Calculated properties

1. Hf3Ti2SiC6 in No. 157: r2SCAN meta-GGA (remark: doubtful: it includes the strain energy of another functional's geometry) formation energy referenced to the P3m1 phases of HfSiC2 and HfTiC2 48.36 meV per atom